[DFT (r2SCAN)] NbVGeC [No. 164], (0001) slab: surface energy γ = 2.30 J m⁻²
[r2SCAN+rVV10] Cu2SiTe3 [No. 9]: r2SCAN-BTE phonon thermal conductivity at 300 K, maximised over all directions = 7.26 W/mK, isotope effect P = κ_pure/κ_nat − 1 on the lattice thermal conductivity at 300 K in vdW-corrected r2SCAN = 1.6 %
[DFT (r2SCAN)] Bi2Sn2Te5 [No. 164]: EPC constant λ at an n-type doping level of 0.05 electrons/atom (r2SCAN) = 0.869, ω_log (r2SCAN, electron doping of 0.05 e/atom) = 5.8 meV, T_c (anisotropic, r2SCAN, 0.05 e⁻/atom doping) = 3.8 K, T_c at 0.05 e/atom electron doping (r2SCAN) = 3.7 K
[r2SCAN+rVV10] Tl2BeSnTe4 [No. 121]: G-modulus = 15 GPa, Young's modulus = 39 GPa
[DFT (r2SCAN)] TbTiO3F [No. 12]: G-modulus = 43 GPa, Young's modulus = 111 GPa
[DFT (r2SCAN)] Cu2Al2SeS3 [No. 5], (0 0 1) slab: surface energy γ = 0.56 J m⁻²
[Boltzmann equation in r2SCAN+rVV10] GaGe2Sb [I-42d]: relative coherence contribution to the lattice thermal conductivity at 300 K (dispersion-corrected r2SCAN) = 0.87 %, r2SCAN+vdW average phonon linewidth-to-frequency ratio at 300 K = 0.6 %
[the bands' velocities (r2SCAN, with PBEsol's spin-orbit correction)] Sc3SnB [No. 221]: ħω_p (r2SCAN, incl. any SOC correction) = 1.50 eV